Computed values

* AsRhF6 in #148: HISS calculated band gap 4.29 eV
* ordered Sc0.25In0.25Ga0.5N in #8, using the ScInAl2N4 cell parameters: PBE0 calculated smallest direct gap 3.871 eV
* TiRu2In in #225: HSE06 hybrid DFT density of states within about 0.2 eV of the Fermi level 0.653 states/eV per atom, mean Fermi velocity 3.878 10⁵ m/s
* ordered In0.5Ga0.5P0.25As0.75 in #160, biaxially strained by +1% in the (10-10) plane: PET-OMAD-S (machine-learned potential) volume 25.1 Å³ per atom
* Cs2Cd2F4BrCl in #107: WC volume 25.3 Å³ per atom
* cadmium metagermanate in #167: DFT (PBEsol) transverse speed of sound in a polycrystal 3.546 km/s, elastic Debye temperature 539.9 K [observed: CdGeO3 (phase not stated): transverse speed of sound = 2.44 km/s (polycrystal, complex structure, not garnet, bulk density 5.71 g/cm3)]
* MgAuPtAl in #216: DFT (PBEsol) density of states within about 0.2 eV of the Fermi level 0.283 states/eV per atom, mean Fermi velocity 11.62 10⁵ m/s, shear modulus (Hill average) 35.48 GPa, Young's modulus (Hill average) 98.26 GPa, elastic constant C11 159.8 GPa, elastic constant C12 133.3 GPa
* CsInS2 in R-3m: MACE-MPA-0 (machine-learned potential) bulk modulus 44 GPa
* ordered Ti0.5Zr0.5GeAs in #99: DFT (PBEsol) formation energy -0.71 eV per atom
* Cs2PtF2Br2 in #25: HSE06 hybrid DFT calculated smallest direct gap 3.541 eV
* Mn3Co4Ge2 in #164: DFT (PBEsol) volume 11.3 Å³ per atom
* BiSeO in #139: DFT (PBEsol) lowest optical phonon at the zone centre (negative if imaginary) 52.62 cm⁻¹
* Sn4P7N in #146: HLE17 calculated band gap 0.00 eV
* double perovskite strontium aluminum tantalate in #225, at 2.5 gigapascals: HLE17 calculated band gap 3.88 eV
* Te2AsPSe in #12: rVV10 (remark: doubtful: the cell and its end members may not have kept one structure) energy of mixing from Te2As2Se and Te2P2Se in the R-3m structure 5.954 meV/atom
* AuInS2 in #166: PET-MAD-S 1.6+D3(BJ) (machine-learned potential) formation energy -0.58 eV per atom
* ScGaAl2N4 in P3m1, +1% uniaxial strain along [0001]: r2SCAN+D3(BJ)-ATM energy relative to the unstrained cell 0.968 meV/atom, uniaxial stress, positive in tension 2.718 GPa
* Au9CdIn2 in #164: MACE-MPA-0 (machine-learned potential) elastic constant C44 12.28 GPa, Poisson's ratio (Hill average) 0.443, longitudinal speed of sound in a polycrystal 2.864 km/s, transverse speed of sound in a polycrystal 0.916 km/s, elastic Debye temperature 116.8 K
* HgHfPd in #129, using the MgHfPd cell parameters: DFT (PBEsol) lowest optical phonon at the zone centre (negative if imaginary) 58.92 cm⁻¹
* La3Zn2Ga in #65: PBEsol+D3(BJ) (remark: doubtful: it includes the strain energy of another functional's geometry) formation energy -0.35 eV per atom
* ordered CsBr0.75I0.25 in #65: HSE06 hybrid DFT volume 52.2 Å³ per atom
* NiAs-type SnCu in #194, biaxially strained by -1% in the (0001) plane: HSE06 hybrid DFT density of states within about 0.2 eV of the Fermi level 0.267 states/eV per atom, mean Fermi velocity 13.31 10⁵ m/s, energy relative to the unstrained cell 2.374 meV/atom, mean in-plane stress, positive in tension -1.930 GPa
* MgTi2O4 in #227, +2% strain along [001], no Poisson relaxation: r2SCAN meta-GGA (remark: without LO-TO splitting) highest zone-center phonon frequency 630 cm⁻¹
* Ca2MgCrO6 in #87: RPA@r2SCAN (remark: doubtful: it includes the strain energy of another functional's geometry) formation energy -2.54 eV per atom
* ordered Ba0.5Sr0.5ClBr in #99: WC (remark: doubtful: it includes the strain energy of another functional's geometry) energy of mixing from SrClBr and BaClBr in the P4/nmm structure 6.716 meV/atom
* Ba2HgIn in #225: PET-OMAD-S (machine-learned potential) formation energy -0.47 eV per atom
* CdAs2 in I4122: DFT-LDA volume 23.9 Å³ per atom
* ordered Mg0.4Zn0.6S0.8Te0.2 in #160, biaxially strained by +0.75% in the (0001) plane: SevenNet-0 (machine-learned potential) (remark: without LO-TO splitting) highest zone-center phonon frequency 370 cm⁻¹
* Y4SeO3F4 in I4mm: HSE06 hybrid DFT calculated band gap 3.00 eV
* CsLiHgSe2 in #119: RPA@r2SCAN formation energy -1.05 eV per atom
* ordered HgS0.75Te0.25 in #31: TM (remark: doubtful: it includes the strain energy of another functional's geometry) formation energy -0.09 eV per atom
* Cs2KAlCl6 in #225: r2SCAN meta-GGA calculated smallest direct gap 5.491 eV